* AgVMoTeO$_8$ (P2$_1$/c, No. 14): r2SCAN density 4.90 g/cm³, energy above competing phases 44 meV/atom, cohesive energy 4.87 eV/atom
* Ni$_8$MnO$_9$ (nickel manganese oxide) (P$\bar{3}$1m, No. 162): r2SCAN+U bulk modulus 206 GPa
* Li$_5$CoN$_3$ (lithium cobalt nitride) (C222$_1$, No. 20): r2SCAN density 2.80 g/cm³, energy above competing phases 8 meV/atom, cohesive energy 3.40 eV/atom
* Bi2(CN2)3 (R-3c): HSE06 theoretical band gap 2.87 eV
* AlVO$_4$ (aluminum vanadium oxide) (P3$_1$21, No. 152): r2SCAN+U bulk modulus 13 GPa
* CuTa3S6 (Cmc21): r2SCAN volume 19.0 Å³ per atom
* intermetallic RhCuAl$_2$ (Fm$\bar{3}$m, No. 225): r2SCAN+rVV10 formation energy -0.66 eV per atom
* Al$_4$RhF$_{15}$ (aluminum rhodium fluoride) (R$\bar{3}$c, No. 167), (11$\bar{2}$0) face: r2SCAN adsorption energy of whole CH4 in the try's functional -1.10 eV
* MgInAlTe$_4$ (magnesium indium aluminum telluride) (I$\bar{4}$, No. 82): derived from HSE06, and from the study of doping limits (r2SCAN+rVV10, against HSE06's band edges) span between the two doping limits 0.90 eV
* Ag2CdGeTeSe3 (Cm), (221) surface: r2SCAN+rVV10 surface energy 0.43 J/m²
* GdAgHg6Cd4Te4Se8 (P1): r2SCAN+rVV10 formation energy -0.47 eV per atom
* Ba$_2$Ti$_3$VAs$_4$O$_2$ (Cmmm, No. 65): r2SCAN shear modulus 48 GPa, Young's modulus 120 GPa
* Cs$_4$BeGa$_3$Ti$_3$O$_{12}$(AsO$_4$) (P2$_1$, No. 4): HSE06 theoretical band gap 5.59 eV
* Cs$_3$VMo$_2$(SO$_4$)$_6$ (C2/m, No. 12): r2SCAN+U largest atomic moment 1.77 μB, magnetisation 0.00 T, lead of parallel spins over the best other order -2 meV per magnetic atom
* Hf6Sn3C4 (P-6m2): PBEsol formation energy -0.83 eV per atom
* KHf$_6$N$_8$ (potassium hafnium nitride) (P$\bar{3}$m1, No. 164): HSE06 theoretical band gap 0.00 eV
* PbZrSiO$_5$ (C2/c, No. 15): HSE06 theoretical least direct gap 4.87 eV
* BiScS$_3$ (bismuth scandium sulfide) (Fddd, No. 70), neutral Bi vacancy ($\mathrm{V_{Bi}}$), Bi-rich regime: r2SCAN+rVV10 formation energy 3.30 eV
* Rb$_6$Cr$_2$Se$_7$ (rubidium chromium selenide) (C2, No. 5): r2SCAN+rVV10 (remark: the magnetic order is undecided) largest atomic moment 2.08 μB, magnetisation 0.09 T, lead of parallel spins over the best other order 0.0 meV per magnetic atom
* BaAg$_2$GeS$_4$ (P3$_1$21, No. 152), (01$\bar{1}$2) face: r2SCAN+rVV10 surface energy 0.61 J/m²
* intermetallic Ni$_3$Pt$_5$ (P$\bar{1}$, No. 2): r2SCAN density 17.21 g/cm³, energy above competing phases 55 meV/atom, cohesive energy 5.37 eV/atom, states at Fermi level 0.73 per eV per atom
* tetragonal SrHfO$_3$ (I4/mcm, No. 140): G₀W₀@r2SCAN (with r2SCAN's spin-orbit coupling added) theoretical least direct gap by G0W0 with spin-orbit coupling 6.33 eV, theoretical excess of the least direct gap over the band gap by G0W0 with spin-orbit coupling 0.03 eV
* AgMoO3 (Pm-3m): r2SCAN shear modulus 82 GPa, Young's modulus 220 GPa
* Bi$_2$TeS$_2$ (R3m, No. 160): HSE06 theoretical least direct gap 1.15 eV, theoretical band gap with spin-orbit coupling 0.31 eV